Computed values

adsorbate-free Ir(111), surface Ir atom (bonded to 9 Ir, and to Cl of the adsorbate; 0.1 Å above the adsorbate-free surface's top heavy atom; one of 3 alike) beside intact adsorbed SiCl4, coverage 0.98 per nm² by r2SCAN ΔSCF on r2SCAN+rVV10 geometries (remark: its lab check passed, but had no case like this; at best metastable, as a reacted form is lower) => Ir 4f7/2 XPS peak position on a Fermi-referenced binding-energy scale calibrated with one measured line 60.61 eV, Ir 4f7/2 BE shift from the substrate signal -0.20 eV, initial-state contribution to the Ir 4f7/2 core-level shift relative to the substrate peak -0.27 eV, final-state component of the Ir 4f7/2 CLS (referenced to the substrate line) 0.07 eV